First-principles data

ωB97M-V/C-PCM//B3LYP-D4 gives the aqueous cleavage of the Ga-As bond of Ga(OH)2(H2O)-AsH2 (a cluster model of GaAs) by acid hydrolysis with H3O⁺ (4 further explicit waters, etchant at 1 mol/L, hydrolysis) (remark: this method missed its lab check; includes the metal's uptake of water; the metal may hold too few waters) a Gibbs free energy of the reactant complex relative to the separated reactants at 25 °C of -38.6 kJ mol⁻¹, a Gibbs energy of the first transition state relative to the separated reactants (3 H transfers, 25 °C) of 54.1 kJ/mol, a relative Gibbs free energy of the intermediate at 25 °C (bond not yet cleaved, nothing new on the metal centre apart from water, separated reactants = 0) of 12.4 kJ mol⁻¹ and a Gibbs free energy of the product complex relative to the separated reactants at 25 °C of 13.4 kJ mol⁻¹.
LC-ωPBE-D3(BJ)/SMD//B3LYP-D4 predicts that the aqueous cleavage of the Ge-Ge bond of Ge(GeH3)2F-GeH3 (a cluster model of germanium) by OH⁻ (3 further explicit waters, etchant at 1 mol/L) (remark: this method missed its lab check) has a Gibbs free energy of the reactant complex relative to the separated reactants at 25 °C of 27.4 kJ mol⁻¹ and a Gibbs free energy of the product complex relative to the separated reactants at 25 °C of 15.6 kJ mol⁻¹.
ωB97M-V/C-PCM//B3LYP-D4 gives the aqueous cleavage of the Si-N bond of Si(NHSiH3)2F-NHSiH3 (a cluster model of silicon nitride) by HO2⁻ (keeping its O-O bond) (1 M etchant, 3 more waters treated explicitly, associative channel) (remark: this method missed its lab check) a Gibbs free energy of the reactant complex relative to the separated reactants at 25 °C of 21.5 kJ mol⁻¹, a ΔG$_{TS1}$ relative to the sum of the isolated reactants (Si–O bond making, T = 25 °C) of 34.5 kJ mol⁻¹, a G(first intermediate, adduct) − G(separated reactants) at 25 °C of -20.4 kJ mol⁻¹, a relative Gibbs energy of the adduct INT2 (25 °C, separated reactants as zero) of 25.2 kJ mol⁻¹, a G(TS3, Si-N breaking) − ΣG(isolated reactants) at 25 °C of 24.6 kJ mol⁻¹ and a Gibbs free energy of the product complex relative to the separated reactants at 25 °C of -39.9 kJ mol⁻¹.
ωB97M-V/SMD//B3LYP-D4 predicts that the aqueous cleavage of the Si-H bond of Si-H at a corner of a ten-atom cage cut from silicon and capped with H, as on a (111) face (a cluster model of silicon) by F⁻ (1 M etchant, 3 more waters treated explicitly, associative channel) (remark: this method missed its lab check) has a Gibbs free energy of the reactant complex relative to the separated reactants at 25 °C of 31.4 kJ mol⁻¹, a ΔG$_{TS1}$ relative to the sum of the isolated reactants (Si–F bond making, T = 25 °C) of 56.2 kJ mol⁻¹, a G(first intermediate, adduct) − G(separated reactants) at 25 °C of 51.1 kJ mol⁻¹, a Gibbs free energy change ΔG on going from the separated reactants to the second TS (Si–H scission) at 25 °C of 135.3 kJ mol⁻¹, a ΔG of the second intermediate vs. separated reactants (bond broken, new group bound to the center, 25 °C) of 132.6 kJ mol⁻¹ and a Gibbs free energy of TS3 (2 H transfers) relative to the separated reactants at 25 °C of 137.5 kJ mol⁻¹.